Computed values

PBE+U predicts that Sr2LuV2O7 in I4mm has a largest on-site spin moment of 1.800 μB.
PBE+U predicts that Gd4NiGa6Si6 in #229 has a largest on-site spin moment of 6.910 μB.
DFT (LDA) gives MnGeO4 in Cmmm (on the lattice of MnSnO4) a largest on-site spin moment of 2.708 μB.
PBE+U gives Ba3Cr2O6 in #139 a largest on-site spin moment of 2.920 μB.
DFT-PBEsol gives CdMnSb2 in #129 a largest on-site spin moment of 3.304 μB.
DFT-PBE predicts that Ca2MnZn2Ga9 in #21 has a largest on-site spin moment of 3.310 μB.
PBEsol+U gives LaFe3B4O12 in #155 (+1.5% biaxial strain in the (0001) plane) (remark: not the ground state) a largest on-site spin moment of 4.257 μB.
DFT-PBEsol predicts that InAsNi2O6 in #146 (on the lattice of InSbNi2O6) has a largest on-site spin moment of 1.413 μB.